With r2SCAN meta-GGA, we obtain for a (100) slab of tetragonal ordered ZnS$_{0.8}$Se$_{0.2}$ [I$\bar{4}$m2, no. 119] (3.8 Å thick) a surface energy γ of 0.41 J/m2.
With EAM (force field), we obtain for a (111) slab of cubic AlW [Fd$\bar{3}$m, no. 227] (10.8 Å thick) a surface energy γ of 1.49 J/m2.
Calculations on a (001) slab of monoclinic RuAsSe [P2$_{1}$/c, no. 14] (5.7 Å thick) with r2SCAN meta-GGA yield a surface energy γ of 0.87 J/m2.
Calculations on the (110) surface of VCrMnGe [F-43m] (8.1 Å film) with DFT (PBEsol) (remark: doubtful) yield a surface energy γ of 2.37 J/m2.
With HSE06 hybrid DFT, we obtain for the (010) face of lithium barium thorium sulfide (Li₂Ba₂ThS₅) [C2/m] (film thickness 8.4 Å) a surface energy γ of 0.72 J/m2.
Calculations on a (100) slab of tetragonal SnIn$_{3}$ [I4/mmm, no. 139] (4.7 Å thick) with HSE06 hybrid DFT (remark: doubtful: it includes the strain energy of another functional's geometry) yield a surface energy γ of 0.45 J/m2.
Calculations on a (001) slab of tetragonal Rh$_{8}$Nb [I4/mmm, no. 139] (7.6 Å thick) with HSE12s (remark: doubtful: it includes the strain energy of another functional's geometry) yield a surface energy γ of 2.86 J/m2.
With HSE12, we obtain for a (110) slab of tetragonal CaSr$_{2}$ [I4/mmm, no. 139] (11.6 Å thick) (remark: doubtful: it includes the strain energy of another functional's geometry) a surface energy γ of 0.36 J/m2.
With PBEsol+D3, we obtain for a (010) slab of monoclinic Al$_{3}$Ga$_{3}$Sb$_{2}$PAs$_{3}$ [Cm, no. 8] (6.1 Å thick) (remark: doubtful: it includes the strain energy of another functional's geometry) a surface energy γ of 0.90 J/m2.
With r2SCAN-L, we obtain for a (10$\bar{1}$0) slab of hexagonal Bi$_{2}$GaZr$_{3}$Hf$_{3}$ [P$\bar{6}$2m, no. 189] (19.7 Å thick) (remark: doubtful: it includes the strain energy of another functional's geometry) a surface energy γ of 1.37 J/m2.
Calculations on a (100) slab of orthorhombic AuPt [Cmmm, no. 65] (6.9 Å thick) with HSEsol (remark: doubtful: it includes the strain energy of another functional's geometry) yield a surface energy γ of 1.99 J/m2.
With PET-OMat-S (machine-learned potential), we obtain for a (010) slab of monoclinic InZnBa [C2/m, no. 12] (5.0 Å thick) a surface energy γ of 0.46 J/m2.